{"compound": "an extra Br atom in amorphous TaN", "system": "mean over cells, most stable site half filled in equilibrium with ideal Br2 gas", "method": "PBEsol on rescaled r2SCAN geometries", "remark": "not checked against measurements; a site's energy may be too low, if the glass itself settled; a most stable site has a host atom moved to another place, and a lower one may have been missed; a cell of the glass isn't fully settled; a learned potential made the glass", "decadic logarithm of the 25 °C gas pressure in bars": 7.4, "decadic logarithm of the 100 °C gas pressure in bars": 7.8, "decadic logarithm of the 400 °C gas pressure in bars": 8.5}